Calculated properties

PBEsol run on Ga2Al3P5 [Cm], +1.5% uniaxial strain along [100], other dimensions held finished: onset of strong absorption (10 per μm) = 2.888 eV, reflectance at 589 nm = 31.89 %, refractive index at 589 nm = 3.595, extinction coefficient at 589 nm = 0.013, refractive index at 193 nm = 1.181, extinction coefficient at 193 nm = 2.724
sX-LDA run on double perovskite Ba₂ZnMoO₆ finished: onset of strong absorption (10 per μm) = 3.801 eV, reflectance at 589 nm = 16.26 %, refractive index at 589 nm = 2.351, extinction coefficient at 589 nm = 0.000, refractive index at 193 nm = 1.995, extinction coefficient at 193 nm = 0.280
r2SCAN run on copper aluminum disulfide (CuAlS₂) [Cm, monoclinic] finished: onset of strong absorption (10 per μm) = 2.619 eV, reflectance at 589 nm = 23.62 %, refractive index at 589 nm = 2.883, extinction coefficient at 589 nm = 0.137, refractive index at 193 nm = 3.103, extinction coefficient at 193 nm = 1.499 [experimental value: CuAlS2 (chalcopyrite, I-42d): refractive index = 2.4]
SOGGA11-X run on Rb2SnH5F [I4mm] finished: onset of strong absorption (10 per μm) = 7.024 eV, reflectance at 589 nm = 5.371 %, refractive index at 589 nm = 1.603, extinction coefficient at 589 nm = 0.000, refractive index at 193 nm = 1.903, extinction coefficient at 193 nm = 0.067
r2SCAN run on CsGaSe₂ [Immm, orthorhombic], 8 GPa finished: onset of strong absorption (10 per μm) = 3.441 eV, reflectance at 589 nm = 19.21 %, refractive index at 589 nm = 2.561, extinction coefficient at 589 nm = 0.000, refractive index at 193 nm = 2.499, extinction coefficient at 193 nm = 1.907
PBEsol run on ordered Ba₀.₅Sr₀.₅BiO₃ [Cm, monoclinic] finished: onset of strong absorption (10 per μm) = 1.039 eV, reflectance at 589 nm = 12.93 %, refractive index at 589 nm = 2.051, extinction coefficient at 589 nm = 0.337, refractive index at 193 nm = 1.958, extinction coefficient at 193 nm = 1.310
r2SCAN run on Ba₂ZrGeO₆ [P4/mmm, tetragonal] finished: onset of strong absorption (10 per μm) = 4.644 eV, reflectance at 589 nm = 13.74 %, refractive index at 589 nm = 2.178, extinction coefficient at 589 nm = 0.000, refractive index at 193 nm = 2.057, extinction coefficient at 193 nm = 0.938
r2SCAN run on PbTe [P63/mmc], -2% uniaxial strain along [0001] finished: onset of strong absorption (10 per μm) = 1.742 eV, reflectance at 589 nm = 58.23 %, refractive index at 589 nm = 6.382, extinction coefficient at 589 nm = 2.572, refractive index at 193 nm = 0.586, extinction coefficient at 193 nm = 2.016 [experimental value: unstrained PbTe (Fm-3m): refractive index = 5.48 (at 18520 nm)]
DD-r2SCANH run on BaPb2Te3 [P-3m1], +1% biaxial strain in the (0001) plane finished: onset of strong absorption (10 per μm) = 2.342 eV, reflectance at 589 nm = 39.26 %, refractive index at 589 nm = 4.355, extinction coefficient at 589 nm = 0.085, refractive index at 193 nm = 0.899, extinction coefficient at 193 nm = 1.225
mBJ run on germanium tetrafluoride (GeF₄) [I-43m, cubic] finished: onset of strong absorption (10 per μm) = 10.38 eV, reflectance at 589 nm = 1.144 %, refractive index at 589 nm = 1.240, extinction coefficient at 589 nm = 0.000, refractive index at 193 nm = 1.276, extinction coefficient at 193 nm = 0.000
r2SCAN run on rocksaline MgMoN₂, sheared by +3% between the [11-20] and [0001] axes finished: onset of strong absorption (10 per μm) = 2.234 eV, reflectance at 589 nm = 37.45 %, refractive index at 589 nm = 4.134, extinction coefficient at 589 nm = 0.275, refractive index at 193 nm = 2.427, extinction coefficient at 193 nm = 2.073
PBEsol run on CdZnGeO₄ [P2/m, monoclinic] finished: onset of strong absorption (10 per μm) = 2.972 eV, reflectance at 589 nm = 17.81 %, refractive index at 589 nm = 2.441, extinction coefficient at 589 nm = 0.198, refractive index at 193 nm = 2.248, extinction coefficient at 193 nm = 0.779
GW (G0W0 from PBEsol) run on LiAgAl₂Sn₂Se₈ [Imm2, orthorhombic] finished: onset of strong absorption (10 per μm) = 2.684 eV, reflectance at 589 nm = 24.64 %, refractive index at 589 nm = 2.927, extinction coefficient at 589 nm = 0.342, refractive index at 193 nm = 2.083, extinction coefficient at 193 nm = 2.318
HSE06 run on Mg₃SnSi₂O₈ [C2/m, monoclinic] finished: onset of strong absorption (10 per μm) = 3.555 eV, reflectance at 589 nm = 8.545 %, refractive index at 589 nm = 1.826, extinction coefficient at 589 nm = 0.000, refractive index at 193 nm = 1.935, extinction coefficient at 193 nm = 0.731
r2SCAN run on Na2Se5 [C2/m], +0.75% shear strain between [001] and [010] finished: onset of strong absorption (10 per μm) = 1.525 eV, reflectance at 589 nm = 44.33 %, refractive index at 589 nm = 4.218, extinction coefficient at 589 nm = 1.755, refractive index at 193 nm = 1.638, extinction coefficient at 193 nm = 1.128
HSE06 run on γ-tellurium dioxide, uniaxial [001] strain of -1% finished: onset of strong absorption (10 per μm) = 4.676 eV, reflectance at 589 nm = 11.78 %, refractive index at 589 nm = 2.045, extinction coefficient at 589 nm = 0.000, refractive index at 193 nm = 2.152, extinction coefficient at 193 nm = 0.966 [experimental value: unstrained TeO2 (paratellurite, P41212): refractive index = 2.41 (single crystal)]